DFT results

low-density amorphous InGaZnO4 (4.75 g/cm³), Zn atom (bonded to 4 O; 2.80 Å from the defect) at interstitial H (charge -1; as a hydroxyl; nearest metals In at 2.5 Å, Zn at 2.6 Å, In at 2.8 Å, Zn at 2.8 Å and Zn at 2.8 Å) by HSE06 on r2SCAN geometries (remark: such values missed their lab check; a learned potential made the glass; metals trap two of the electrons, and in HSE06 such forms are almost never as stable as charge +1; includes a lasting rearrangement of the glass) → C_Q (e²qQ/h) of ⁶⁷Zn -17.1 MHz